At the r²SCAN+U level, YAl(BO3)2 (R-3) shows an E_f of -3.25 eV atom⁻¹.
At the r²SCAN+rVV10 level, monoclinic Ag5S3 (P21/m, monoclinic) shows an E_f of -0.06 eV atom⁻¹.
According to r²SCAN+rVV10, monoclinic CdGa2O2 (P21/c, monoclinic) has an E_f of -1.42 eV atom⁻¹.
At the r2SCAN level, tetragonal TaMoCrC (P4/nmm, tetragonal) shows an E_f of -0.32 eV atom⁻¹.
According to HSEsol, Rb3MgInSn3 (P212121) has an E_f of -0.23 eV atom⁻¹.
According to r²SCAN+rVV10, monoclinic C4Sb (C2/m, monoclinic) has an E_f of 0.37 eV atom⁻¹.
According to r2SCAN, trigonal Ni2MnTe2 (P-3m1, trigonal) has an E_f of -0.10 eV atom⁻¹.
At the r²SCAN+rVV10 level, Mg3Rh2Sb4 (R-3m) shows an E_f of -0.41 eV atom⁻¹.
At the r²SCAN+rVV10 level, SbSiTe4 (P-3) shows an E_f of -0.06 eV atom⁻¹.
At the r2SCAN level, Mg3NbO5 (P1) shows an E_f of -2.89 eV atom⁻¹.
At the HSE06 level, LuAl3C3 (R-3) shows an E_f of -0.27 eV atom⁻¹.
At the r2SCAN level, orthorhombic TlBiFe4O9 (Pmc21, orthorhombic) shows an E_f of -1.39 eV atom⁻¹.